Computed values

compound & system & theory & remark & d$_{min}$(C_ads-La_surf) [angstrom] & d$_{min}$(In_ads-F_surf) [angstrom] & largest change in In-C bond length on adsorption [angstrom] \\
\hline
InMe3 adsorbed on fluorinated hexagonal La2O3(0001), with 15.0 F per nm² & coverage 0.83 per nm², intact & r2SCAN+rVV10 & one of several forms of this termination; the surface is metastable, as it has a lower form & 3.14 & 2.27 & 0.030 \\